Simulation summary

LDA run on Zr2AgNiCu2In2 in P-4m2 (remark: doubtful: it includes the strain energy of another functional's geometry) finished: energy of formation = -0.28 eV per atom
PBEsol run on W₂TiSi₂C₅ in P3m1, no. 156 finished: energy of formation = 0.23 eV per atom
vdW-DF run on Ca₃CdO₄ in R-3m, no. 166 (remark: doubtful: it includes the strain energy of another functional's geometry) finished: energy of formation = -2.76 eV per atom
rVV10 run on Re₂Sn₂S₇Se in P3m1, no. 156 finished: energy of formation = -0.30 eV per atom
LDA run on Hf₃NbO₈ in P-4m2, no. 115 (remark: doubtful: it includes the strain energy of another functional's geometry) finished: energy of formation = -3.58 eV per atom
PBEsol run on PtPdSi₄ in R-3m, no. 166 finished: energy of formation = -0.37 eV per atom
PET-OMat-S (machine-learned potential) run on FeCoPd₄Mn₁₀ in C2/m, no. 12 finished: energy of formation = 0.06 eV per atom
HSE06 run on Pt₂AgCuAl₆ in P3m1, no. 156 (remark: doubtful: it includes the strain energy of another functional's geometry) finished: energy of formation = -0.62 eV per atom